DFT results

optB86b-vdW gives Cs2AgAuS2 (space group Ama2) (remark: doubtful: it includes the strain energy of another functional's geometry) a formation energy of -0.74 eV/atom.

LDA gives SrPd₂O₆ (space group P-31m) a volume of 13.2 Å³/atom.

r²SCAN predicts that V₉Nb₂ (space group C2/m) (at 9 GPa) has a lattice constant a of 14.15 Å, a lattice constant b of 4.211 Å, a lattice constant c of 5.012 Å, a density of 7.167 g/cm³, a mean distance to the nearest neighbour of 2.551 Å and a shortest distance from Nb to its first shell of neighbours of 2.613 Å.

TASK predicts that Fe₅Co₂ (space group C2/m) has a density of states within about 0.2 eV of the Fermi level of 0.363 states/eV per atom, a spin polarisation near the Fermi level of -35.50 % and a largest spin moment on one atom of 2.806 μB.

HSE06 predicts that LiAg₃Cd₂Ge₂S₄Se₄ (space group C2) has a calculated band gap of 1.38 eV.

r²SCAN predicts that Ag₄NiIn₃ (space group P2/m) (under biaxial strain of +2% in the (100) plane) has a longest distance from Ag to its first shell of neighbours of 3.885 Å.

LDA predicts that Ti₂AuAg (space group I4/mmm) has a density of states within about 0.2 eV of the Fermi level of 1.315 states/eV per atom and a mean Fermi velocity of 3.698 10⁵ m/s.

PBEsol gives UFeGa (space group P-62m) (ε_[0001] = +1.6%, uniaxial) a lattice constant a of 6.391 Å, a lattice constant c of 3.979 Å, a density of 12.87 g/cm³, a mean distance to the nearest neighbour of 2.569 Å, a shortest distance from Fe to its first shell of neighbours of 2.497 Å and a longest distance from Fe to its first shell of neighbours of 2.756 Å. Experiment gives unstrained UFeGa (Fe2P type, P-62m) a = 6.731 Å.

PBEsol predicts that LaZnGa (space group P6₃mc) has a volume of 22.2 Å³/atom.

PBEsol predicts that In₆AlAs₂Bi₅ (space group Cm) (in the In₆AlAs₂Sb₅ lattice) has a calculated band gap of 0.00 eV.

evGW@r2SCAN gives C₆H₈B₂O₄ (space group P-1) (under biaxial strain of -1.2% in the (010) plane) a calculated smallest direct gap of 6.600 eV.

r²SCAN gives CaCu₄In (space group F-43m) (under biaxial strain of +3% in the (110) plane) a density of states within about 0.2 eV of the Fermi level of 0.446 states/eV per atom, an energy relative to the unstrained cell of 13.08 meV/atom and a mean in-plane stress, positive in tension of 4.419 GPa.